Within r²SCAN, BaSrGa2H10 [Imm2] is found to have a density ρ of 3.428 g/cm³, a lattice parameter a of 4.726 angstrom, a length of lattice vector b of 10.21 angstrom, a length of lattice vector c of 7.519 angstrom and an average distance from the H site to its first coordination shell of 2.052 angstrom. Al4 Ni1 Pt2 [C2/m, No. 12] was studied in GGA-PBEsol, where its density ρ equals 9.002 g/cm³, its nearest-neighbor distance averaged over all atoms equals 2.479 angstrom, its lattice parameter a equals 12.97 angstrom, its length of lattice vector b equals 2.858 angstrom, its length of lattice vector c equals 6.292 angstrom and its conventional unit-cell parameter β equals 118.3 °. Cd1 Cs1 Lu1 S3 [Cmcm, No. 63] was studied in r²SCAN, where its density ρ equals 5.055 g/cm³, its nearest-neighbor distance averaged over all atoms equals 2.708 angstrom, its lattice parameter a equals 4.074 angstrom, its length of lattice vector b equals 15.64 angstrom, its length of lattice vector c equals 10.65 angstrom and its average distance from the S site to its first coordination shell equals 2.659 angstrom. Within r²SCAN, Cd2 O8 Sn3 [C2/m, No. 12] is found to have a density ρ of 6.621 g/cm³, a nearest-neighbor distance averaged over all atoms of 2.088 angstrom, a lattice parameter a of 10.94 angstrom, a length of lattice vector b of 6.328 angstrom, a length of lattice vector c of 5.387 angstrom and a conventional unit-cell parameter β of 107.6 °. Within r2SCAN+D3(BJ), S2 Se2 Te2 Zr3 [P-3m1, No. 164] (P-3m1 ordering, 0% unlike pairs) is found to have a density ρ of 5.264 g/cm³ and a nearest-neighbor distance averaged over all atoms of 2.680 angstrom. Experiment gives H2 Ni1 O2 (P-3m1) a density of 3.94 g/cm³ (X-ray). H2 Ni1 O2 [C2/m, No. 12] was studied in rev-vdW-DF2, where its density ρ equals 4.035 g/cm³, its nearest-neighbor distance averaged over all atoms equals 1.198 angstrom, its lattice parameter a equals 5.486 angstrom, its length of lattice vector b equals 3.135 angstrom, its length of lattice vector c equals 4.436 angstrom and its conventional unit-cell parameter β equals 90.03 °. In experiments on SiO2 (P41212), the density is 2.3 g/cm³ (cristobalite, listed as specific gravity) and a = 4.969, c = 6.925 Å (α-cristobalite). α-cristobalite silicon(IV) oxide [P41212, No. 92] was studied in r²SCAN (remark: doubtful), where its density ρ equals 2.308 g/cm³ and its lattice parameter a equals 4.993 angstrom. Al1 Ca5 Pb4 [P4/mmm, No. 123] (under 1 GPa pressure) was studied in r²SCAN, where its density ρ equals 6.220 g/cm³, its nearest-neighbor distance averaged over all atoms equals 3.308 angstrom, its minimum first-shell distance around Al equals 3.175 angstrom, its largest Al–ligand distance in the first coordination shell equals 3.175 angstrom and its relative volume variation equals -2.474 %. Fe1 In1 Pb1 [Ima2, No. 46] was studied in GGA-PBEsol, where its density ρ equals 10.63 g/cm³, its nearest-neighbor distance averaged over all atoms equals 2.747 angstrom, its lattice parameter a equals 5.278 angstrom, its length of lattice vector b equals 6.697 angstrom, its length of lattice vector c equals 6.682 angstrom and its average In-site bond length (15 nearest neighbors) equals 3.231 angstrom. When Fe (cubic) is measured, the density is 7.87 g/cm³. hcp elemental iron was studied in GGA-PBEsol, where its density ρ equals 9.472 g/cm³, its nearest-neighbor distance averaged over all atoms equals 2.376 angstrom, its lattice parameter a equals 2.428 angstrom, its length of lattice vector c equals 3.836 angstrom and its average Fe-site bond length (12 nearest neighbors) equals 2.402 angstrom. Within GGA-PBEsol, Cu1 Ga1 O1 S1 [R3m, No. 160] is found to have a density ρ of 5.091 g/cm³, a nearest-neighbor distance averaged over all atoms of 1.976 angstrom, a lattice parameter a of 3.307 angstrom, a length of lattice vector c of 18.73 angstrom and an average Ga-site bond length (3 nearest neighbors) of 2.136 angstrom. Al3 Hf1 Ni1 Pt2 Zr2 [Cm, No. 8] was studied in r²SCAN, where its density ρ equals 9.683 g/cm³, its nearest-neighbor distance averaged over all atoms equals 2.614 angstrom, its lattice parameter a equals 14.09 angstrom, its length of lattice vector b equals 7.075 angstrom, its length of lattice vector c equals 7.083 angstrom and its conventional unit-cell parameter β equals 120.1 °. La3 N3 P2 Zn2 [I4/mmm, No. 139] was studied in r²SCAN, where its density ρ equals 6.351 g/cm³, its nearest-neighbor distance averaged over all atoms equals 2.170 angstrom, its lattice parameter a equals 3.896 angstrom, its length of lattice vector c equals 22.45 angstrom and its average Zn-site bond length (4 nearest neighbors) equals 2.447 angstrom. When CaH2 (Pnma) is measured, the density is 1.9 g/cm³ (298 K). Within HSE, Ni2In-type calcium dihydride [P63/mmc, No. 194] (relaxed from Cmcm) is found to have a density ρ of 2.081 g/cm³, a nearest-neighbor distance averaged over all atoms of 2.323 angstrom, a lattice parameter a of 3.808 angstrom, a length of lattice vector c of 5.349 angstrom and a smallest separation between any calcium atom and another atom of 2.199 angstrom. Al1 Ba6 P1 Sb1 [P-6, No. 174] was studied in r²SCAN, where its density ρ equals 4.594 g/cm³, its nearest-neighbor distance averaged over all atoms equals 3.433 angstrom, its lattice parameter a equals 8.857 angstrom, its length of lattice vector c equals 5.339 angstrom and its average P-site bond length (9 nearest neighbors) equals 3.545 angstrom. F3 Ga1 V1 [Pm-3m, No. 221] (under biaxial strain of +2% in the (001) plane) was studied in HSE, where its density ρ equals 4.014 g/cm³, its nearest-neighbor distance averaged over all atoms equals 2.257 angstrom, its minimum first-shell distance around F equals 2.055 angstrom, its largest F–ligand distance in the first coordination shell equals 2.114 angstrom and its ε_⊥ (normal to the (001) plane) equals -0.850 %. C14H12N2S4 [P-1, No. 2] was studied in r2SCAN+D3(BJ), where its density ρ equals 1.601 g/cm³, its nearest-neighbor distance averaged over all atoms equals 1.199 angstrom, its lattice parameter a equals 4.388 angstrom, its length of lattice vector b equals 8.928 angstrom, its length of lattice vector c equals 9.302 angstrom and its average distance from the S site to its first coordination shell equals 1.695 angstrom. Within r2SCAN+D3(BJ), C14H10As4 [P-1, No. 2] is found to have a density ρ of 2.314 g/cm³, a nearest-neighbor distance averaged over all atoms of 1.246 angstrom, a lattice parameter a of 7.100 angstrom, a length of lattice vector b of 7.104 angstrom, a length of lattice vector c of 8.255 angstrom and an average As-site bond length (2 nearest neighbors) of 2.183 angstrom. S6 Ti1 Zr1 [P-1, No. 2] was studied in r2SCAN+D3(BJ), where its density ρ equals 3.505 g/cm³, its nearest-neighbor distance averaged over all atoms equals 2.277 angstrom, its lattice parameter a equals 6.154 angstrom, its length of lattice vector b equals 6.175 angstrom, its length of lattice vector c equals 9.551 angstrom and its average S-site bond length (4 nearest neighbors) equals 2.562 angstrom. C6H10Cl4N4Ni [P-1, No. 2] was studied in r2SCAN+D3(BJ), where its density ρ equals 1.890 g/cm³, its nearest-neighbor distance averaged over all atoms equals 1.271 angstrom, its lattice parameter a equals 6.793 angstrom, its length of lattice vector b equals 7.024 angstrom, its length of lattice vector c equals 7.059 angstrom and its average Ni-site bond length (4 nearest neighbors) equals 2.187 angstrom. Co1 Fe1 Ta10 [I4/mmm, No. 139] was studied in r²SCAN, where its density ρ equals 15.74 g/cm³, its nearest-neighbor distance averaged over all atoms equals 2.778 angstrom, its lattice parameter a equals 4.549 angstrom, its length of lattice vector c equals 19.62 angstrom and its average distance from the Ta site to its first coordination shell equals 2.972 angstrom. Within GGA-PBEsol, Cu2 F6 Ti1 [P-31m, No. 162] is found to have a density ρ of 4.547 g/cm³, a nearest-neighbor distance averaged over all atoms of 1.966 angstrom, a lattice parameter a of 5.062 angstrom, a length of lattice vector c of 4.755 angstrom and an average Cu-site bond length (6 nearest neighbors) of 2.167 angstrom. Within HSE, Ba2 Sr1 Te3 [P-3m1, No. 164] is found to have a density ρ of 4.970 g/cm³, a nearest-neighbor distance averaged over all atoms of 3.444 angstrom, a lattice parameter a of 4.895 angstrom, a length of lattice vector c of 12.00 angstrom and an average Ba-site bond length (6 nearest neighbors) of 3.499 angstrom. L21 TiFe2Ga (under biaxial strain of -1.5% in the (001) plane) was studied in r²SCAN, where its density ρ equals 7.979 g/cm³, its nearest-neighbor distance averaged over all atoms equals 2.494 angstrom, its minimum first-shell distance around Ti equals 2.494 angstrom, its largest Ti–ligand distance in the first coordination shell equals 2.494 angstrom and its ε_⊥ (normal to the (001) plane) equals -1.346 %.